DFT results

Crystal, Case, Theory, Remark, Isotropic ¹⁷O hyperfine coupling a [MHz], Axial ¹⁷O hyperfine coupling b (A∥ = a + 2b) [MHz], Quadrupole coupling eQVzz/h of ¹⁷O [MHz], Net spin on the atom (in its Voronoi cell) [electrons]
baddeleyite-type HfO2, "C_O–Sc_Hf pair, charge +1, spin 1, on the O site with 3 Hf at a mean 2.08 Å, about C1 symmetry, nucleus: O with 4 Hf at 2.16 to 2.29 Å, 2.65 Å from the atom with the most spin", DD-PBE0 on HSE06 geometries, the ground state is unsure, -5.05, -2.02, -0.77, 0.028